According to vdW-DF2, the (11-20) ordered In0.8Al0.2Sb surface (R3m) (film thickness 9.1 Å) has an ionization potential of 4.65 eV.